Calculated properties

HSE06 hybrid DFT run on ordered AlP0.5Sb0.5 [R3m, no. 160], (11-20) surface, 6.2 Å thick film finished: electron affinity = 4.96 eV
DFT (PBE) run on titanium nickel stannide (TiNiSn) [I-4m2, no. 119], Au at the Ni position (AuNi), doped at 1 in 8, biaxially strained by +0.75% in the (001) plane finished: lattice constant a = 4.238 Å, lattice constant c = 6.008 Å, mean distance from the doped site to its 8 nearest neighbours = 2.706 Å, change in volume per atom = 1.496 %